DFT results

Formula  Symmetry  System  Method  Remark  Result  expt.
L12 FeNi$_3$  -  same cell size and shape as Ni$_3$Al  PBEsol  -  elastic stiffness constant C$_{44}$ 132.8 GPa; highest spin magnetic moment among all atomic sites 2.862 μB  unstrained FeNi3 (Pm-3m): ordered moment = 3 μB (for Fe, ordered alloy, approximate value, neutron scattering); unstrained FeNi3 (Pm-3m): C44 = 124 GPa (298 K)
gold  #225  -  revPBE  -  elastic stiffness constant C$_{44}$ 25.24 GPa  C44 = 42 GPa (fcc)
GaInS$_2$  #186  -  PET-MAD-S 1.6+D3(BJ) (machine-learned potential)  -  elastic stiffness constant C$_{44}$ 11.01 GPa; Voigt-Reuss-Hill Poisson ratio ν$_{VRH}$ 0.262  -
wurtzite GaAs  P63mc  -  PET-OMat-S (machine-learned potential)  -  elastic stiffness constant C$_{44}$ 31.94 GPa  -
2H graphite (carbon)  -  -  rev-vdW-DF2  -  elastic stiffness constant C$_{44}$ 5.23 GPa; Voigt-Reuss-Hill Poisson ratio ν$_{VRH}$ 0.207  C44 = 4 GPa (graphite, velocity of sound), Poisson's ratio = 0.31 (graphite, polycrystal, 298 K, isotropic graphite, extrapolated to zero porosity)
Ga$_8$P$_5$As$_2$Sb  #160  -  PET-OMat-S (machine-learned potential)  -  elastic stiffness constant C$_{44}$ 37.66 GPa; Voigt-Reuss-Hill Poisson ratio ν$_{VRH}$ 0.238; empirically estimated Vickers hardness 6.143 GPa; longitudinal wave velocity of the polycrystalline aggregate 5.121 km s⁻¹; polycrystalline transverse sound velocity 3.002 km s⁻¹; Debye temperature from elastic wave velocities 350.3 K  -
ZrSSe  #156  -  PET-OMat-S+D3(BJ) (machine-learned potential)  -  elastic stiffness constant C$_{44}$ 15.20 GPa  -
Zn$_3$HgMg$_2$Te$_6$  #156  -  PET-MAD-S 1.6 (machine-learned potential)  -  elastic stiffness constant C$_{44}$ 13.93 GPa  -
Al$_4$NiRu  #166  -  SevenNet-l3i5 (machine-learned potential)  -  elastic stiffness constant C$_{44}$ 19.78 GPa; Voigt-Reuss-Hill Poisson ratio ν$_{VRH}$ 0.409; longitudinal wave velocity of the polycrystalline aggregate 5.099 km s⁻¹; polycrystalline transverse sound velocity 2.003 km s⁻¹; Debye temperature from elastic wave velocities 268.2 K  -
MgSnN2  P3m1  -  MACE-MPA-0 (machine-learned potential)  -  elastic stiffness constant C$_{44}$ 50.39 GPa; Voigt-Reuss-Hill Poisson ratio ν$_{VRH}$ 0.301; longitudinal wave velocity of the polycrystalline aggregate 6.189 km s⁻¹; polycrystalline transverse sound velocity 3.302 km s⁻¹; Debye temperature from elastic wave velocities 450.4 K  -
AlCoTi  #156  -  EAM (force field)  doubtful: it relaxed to a cell whose proportions differ from the given one's by over 8%  elastic stiffness constant C$_{44}$ 37.10 GPa; Voigt-Reuss-Hill Poisson ratio ν$_{VRH}$ 0.316; longitudinal wave velocity of the polycrystalline aggregate 5.706 km s⁻¹; polycrystalline transverse sound velocity 2.961 km s⁻¹; Debye temperature from elastic wave velocities 398.8 K  -
boron arsenide  #194  -  GFN1-xTB (tight binding)  -  elastic stiffness constant C$_{44}$ 4.29 GPa; Voigt-Reuss-Hill Poisson ratio ν$_{VRH}$ 0.272  BAs (cubic, F-43m): Poisson's ratio = 0.22